Calculated properties

| formula | symmetry | functional | result |
|---|---|---|---|
| AgAu7Ga3 | C2/m | r²SCAN | D(EF) with spin-orbit interaction 0.31 per eV per atom |
| KPb2MnBr8 | P2/m | r2SCAN+U+rVV10 | D(EF) with spin-orbit interaction 0.33 per eV per atom |
| Rb₃Pb₂NpTe₆ | No. 12 | r2SCAN+rVV10 | D(EF) with spin-orbit interaction 0.45 per eV per atom |
| Li₂PaTiS₄ | No. 10 | r²SCAN | D(EF) with spin-orbit interaction 0.04 per eV per atom |
| Y₂Pt | No. 12 | r²SCAN | D(EF) with spin-orbit interaction 0.66 per eV per atom; atomisation energy per atom including spin-orbit effects 5.38 eV/atom |
| PdPt₁₂Cu₃ | No. 123 | r²SCAN | D(EF) with spin-orbit interaction 0.90 per eV per atom |
| AgScSn₂Te₄ | No. 10 | r2SCAN+rVV10 | D(EF) with spin-orbit interaction 0.02 per eV per atom |
| W₃Mo₅ | No. 229 | r²SCAN | D(EF) with spin-orbit interaction 0.46 per eV per atom |